Ba2Ga6O11 (Pnnm) by DFT (r2SCAN) => electron DOS mass m_de 0.34 m_0, N_c at 300 K 5e+18 cm⁻³, CB1–CB2 separation 0.27 eV, m_h 13 m_0, hole DOS mass m_dh 11 m_0, effective density of states at the valence band edge at 300 K 9.1e+20 cm⁻³
Sr3Ni2O6 (R-3c) by r²SCAN+U => electron DOS mass m_de 12 m_0, N_c at 300 K 9.9e+20 cm⁻³, spacing of the two lowest conduction bands in the spin channel of the CBM 0.00 eV, energy offset to the CBM of the other spin channel 0.07 eV, m_h 3.4 m_0, hole DOS mass m_dh 7.1 m_0
Sr5Si2P6 (Pbam) by r²SCAN+rVV10 => electron DOS mass m_de 0.38 m_0, N_c at 300 K 5.8e+18 cm⁻³, CB1–CB2 separation 0.21 eV, m_h 0.62 m_0, hole DOS mass m_dh 2.6 m_0, effective density of states at the valence band edge at 300 K 1.1e+20 cm⁻³
Li4PbGeO6 (C2) by DFT (r2SCAN) => electron DOS mass m_de 0.56 m_0, N_c at 300 K 1.1e+19 cm⁻³, CB1–CB2 separation 3.36 eV, m_h 2.1 m_0, hole DOS mass m_dh 3.8 m_0, effective density of states at the valence band edge at 300 K 1.9e+20 cm⁻³
CsCaDyBr6 (P-31c) by r²SCAN+rVV10 => electron DOS mass m_de 12 m_0, N_c at 300 K 1.1e+21 cm⁻³, CB1–CB2 separation 0.00 eV, m_h 5.2 m_0, hole DOS mass m_dh 11 m_0, effective density of states at the valence band edge at 300 K 8.6e+20 cm⁻³
La6FeGe2S14 (P3) by DFT (r2SCAN) => electron DOS mass m_de 3.9 m_0, N_c at 300 K 1.9e+20 cm⁻³, spacing of the two lowest conduction bands in the spin channel of the CBM 0.31 eV, energy offset to the CBM of the other spin channel 0.50 eV, m_h 6.8 m_0, hole DOS mass m_dh 4.5 m_0
NaSr2PuO6 (P2_1/c) by DFT (r2SCAN) => electron DOS mass m_de 9.9 m_0, N_c at 300 K 7.8e+20 cm⁻³, spacing of the two lowest conduction bands in the spin channel of the CBM 0.00 eV, energy offset to the CBM of the other spin channel 0.15 eV, m_h 5.4 m_0, hole DOS mass m_dh 5.2 m_0
WP2O7 (P21) by r²SCAN+U => electron DOS mass m_de 7.8 m_0, N_c at 300 K 5.4e+20 cm⁻³, spacing of the two lowest conduction bands in the spin channel of the CBM 0.00 eV, energy offset to the CBM of the other spin channel 0.99 eV, m_h 11 m_0, hole DOS mass m_dh 7.2 m_0
MgNb2S4 (Pnnm) by DFT (r2SCAN) => electron DOS mass m_de 1.9 m_0, N_c at 300 K 6.7e+19 cm⁻³, CB1–CB2 separation 0.00 eV, m_h 0.55 m_0, hole DOS mass m_dh 0.54 m_0, effective density of states at the valence band edge at 300 K 1e+19 cm⁻³
CaAlNpO6 (P-31c) by DFT (r2SCAN) => electron DOS mass m_de 15 m_0, N_c at 300 K 1.4e+21 cm⁻³, CB1–CB2 separation 0.00 eV, m_h 3.7 m_0, hole DOS mass m_dh 3.8 m_0, effective density of states at the valence band edge at 300 K 1.9e+20 cm⁻³
YP5 (P21/m) by DFT (r2SCAN) => electron DOS mass m_de 0.71 m_0, N_c at 300 K 1.5e+19 cm⁻³, CB1–CB2 separation 0.74 eV, m_h 0.77 m_0, hole DOS mass m_dh 0.77 m_0, effective density of states at the valence band edge at 300 K 1.7e+19 cm⁻³
Cs4Rb2Zn2O5 (Cm) by DFT (r2SCAN) => electron DOS mass m_de 0.42 m_0, N_c at 300 K 6.7e+18 cm⁻³, CB1–CB2 separation 1.37 eV, m_h 7.9 m_0, hole DOS mass m_dh 14 m_0, effective density of states at the valence band edge at 300 K 1.3e+21 cm⁻³
PdHfF6 (P-31c) by DFT (r2SCAN) => electron DOS mass m_de 38 m_0, N_c at 300 K 5.9e+21 cm⁻³, spacing of the two lowest conduction bands in the spin channel of the CBM 0.00 eV, m_h 29 m_0, hole DOS mass m_dh 19 m_0, effective density of states at the valence band edge at 300 K 2.1e+21 cm⁻³
ordered Mg0.75Hg0.25S (Pmn2_1) by DFT (r2SCAN) => electron DOS mass m_de 0.30 m_0, N_c at 300 K 4.2e+18 cm⁻³, CB1–CB2 separation 0.68 eV, m_h 1.8 m_0, hole DOS mass m_dh 2.5 m_0, effective density of states at the valence band edge at 300 K 9.7e+19 cm⁻³
Fr4BrCl3 (Cmmm) by r²SCAN+rVV10 => electron DOS mass m_de 0.35 m_0, N_c at 300 K 5.3e+18 cm⁻³, CB1–CB2 separation 0.82 eV, m_h 2.7 m_0, hole DOS mass m_dh 8.9 m_0, effective density of states at the valence band edge at 300 K 6.6e+20 cm⁻³
CoTiWO6 (P-31c) by r²SCAN+U => electron DOS mass m_de 8.7 m_0, N_c at 300 K 6.4e+20 cm⁻³, spacing of the two lowest conduction bands in the spin channel of the CBM 0.02 eV, m_h 2.9 m_0, hole DOS mass m_dh 6.2 m_0, effective density of states at the valence band edge at 300 K 3.8e+20 cm⁻³
Sr2ZnTe3 (Pnma) by r²SCAN+rVV10 => electron DOS mass m_de 0.58 m_0, N_c at 300 K 1.1e+19 cm⁻³, CB1–CB2 separation 0.00 eV, m_h 0.93 m_0, hole DOS mass m_dh 1.1 m_0, effective density of states at the valence band edge at 300 K 2.9e+19 cm⁻³
K2NaAlH6 (Fm-3m) by DFT (r2SCAN) => electron DOS mass m_de 0.41 m_0, N_c at 300 K 6.5e+18 cm⁻³, CB1–CB2 separation 3.01 eV, m_h 1.1 m_0, hole DOS mass m_dh 2.3 m_0, effective density of states at the valence band edge at 300 K 8.9e+19 cm⁻³
C10H12O8 (P-1) by r²SCAN+rVV10 => electron DOS mass m_de 9.2 m_0, N_c at 300 K 7e+20 cm⁻³, CB1–CB2 separation 2.11 eV, m_h 9.8 m_0, hole DOS mass m_dh 8.8 m_0, effective density of states at the valence band edge at 300 K 6.6e+20 cm⁻³
CaAgF4 (I4_1/a) by DFT (r2SCAN) => electron DOS mass m_de 13 m_0, N_c at 300 K 1.2e+21 cm⁻³, spacing of the two lowest conduction bands in the spin channel of the CBM 3.53 eV, m_h 25 m_0, hole DOS mass m_dh 27 m_0, effective density of states at the valence band edge at 300 K 3.5e+21 cm⁻³
TlZnBe3F9 (P-6c2) by DFT (r2SCAN) => electron DOS mass m_de 1.1 m_0, N_c at 300 K 3.1e+19 cm⁻³, CB1–CB2 separation 1.12 eV, m_h 7.6 m_0, hole DOS mass m_dh 11 m_0, effective density of states at the valence band edge at 300 K 8.7e+20 cm⁻³
CrZr6I12 (R-3) by r²SCAN+rVV10 => electron DOS mass m_de 5.0 m_0, N_c at 300 K 2.8e+20 cm⁻³, CB1–CB2 separation 0.52 eV, m_h 6.7 m_0, hole DOS mass m_dh 10 m_0, effective density of states at the valence band edge at 300 K 8.4e+20 cm⁻³
Mg(BC4N4)2·2H2O (I-42d) by r²SCAN+rVV10 => electron DOS mass m_de 6.4 m_0, N_c at 300 K 4.1e+20 cm⁻³, CB1–CB2 separation 0.00 eV, hole DOS mass m_dh 43 m_0, effective density of states at the valence band edge at 300 K 7e+21 cm⁻³, splitting of the top two valence bands 0.00 eV
Ba3NpN4 (Pmn21) by DFT (r2SCAN) => electron DOS mass m_de 5.1 m_0, N_c at 300 K 2.9e+20 cm⁻³, spacing of the two lowest conduction bands in the spin channel of the CBM 0.04 eV, m_h 0.89 m_0, hole DOS mass m_dh 1.1 m_0, effective density of states at the valence band edge at 300 K 3.1e+19 cm⁻³